We ran r2SCAN+rVV10//rev-vdW-DF2 on CH3CH* dissociation to CH3C* + H* on the (110) face of Al-terminated D0₂₃ (ZrAl3-type) ZrAl3 (remark: not checked against measurements) and found that its reaction energy E_rxn, non-interacting separate adsorbates is 0.53 eV.

We ran r2SCAN+rVV10//rev-vdW-DF2 on the formation of CCHCHC* and CHC* from CCHCHCCHC* on rhodium (111) precovered with CO at an areal density of 4.0 × 10¹⁴ cm⁻² (1.01 nm² of surface per periodic cell) (remark: not checked against measurements; the slab's lower magnetic state isn't used) and found that its reaction energy E_rxn, non-interacting separate adsorbates is 0.23 eV.

We ran HSE06-D3(BJ)//r2SCAN+rVV10 on the reaction I* + H* → HI(g) (recombinative desorption) at the two atoms of one dimer (Ge-I and Ge-H) on H-terminated Ge(001)-(2×1) except at the reaction site (cell cross-section 2.56 nm² parallel to the surface) (remark: not checked against measurements) and found that its energy change of reaction, final state = separated products is 2.51 eV.

We ran optB88-vdW//rev-vdW-DF2 on the reaction N2H4* → 2 NH2* on Ir(111) precovered with 1.9 (Cp) per nm² (1.61 nm² cell) (remark: not checked against measurements; the layer rearranges into a lower form than its reference; the layer has a lower arrangement that the search missed) and found that its reaction energy E_rxn, non-interacting separate adsorbates is -0.88 eV.

When the reaction HI* → H* + I* on Ru(0001) precovered with 1.9 (EtCp) per nm² (1.59 nm² cell) is calculated with rev-vdW-DF2 (remark: not checked against measurements), the reaction energy E_rxn, non-interacting separate adsorbates is -2.36 eV.

We ran optB88-vdW//rev-vdW-DF2 on the reaction Cu(acac)2* → Cu(acac)* + acac* on Al/Cu-terminated θ-CuAl2(101) (acac: acetylacetonate) (remark: this method puts whole depositions too far uphill) and found that its reaction energy E_rxn, non-interacting separate adsorbates is -0.38 eV.

We ran RPBE//r2SCAN+rVV10 on the reaction O-Co(C5H5)* + N2H4 → O-Co(NHNH2)* + CpH (co-reactant's ligand exchange; following O-H* + CoCp2 → O-Co(C5H5)* + CpH; the grafted Co is bonded to one O and one OH of the surface) on hydroxylated (101) surface of α-cristobalite SiO2, 4.9 OH nm⁻², all single silanols (cell cross-section 1.63 nm² parallel to the surface) (remark: not checked against measurements; its electronic state is in doubt; other bonds change too; the reference surface isn't in its lowest form) and found that its reaction energy ΔE, separated reactants → separated products is 0.50 eV and its ΔE_des of the gaseous product is 0.80 eV.

When the reaction Al(iPr-amd)I* → AlI* + iPr-amd* on Al-terminated NiAl(100) (iPr-amd: N,N'-diisopropylacetamidinate) is calculated with rev-vdW-DF2 (remark: this method puts whole depositions too far uphill), the reaction energy E_rxn, non-interacting separate adsorbates is -0.41 eV.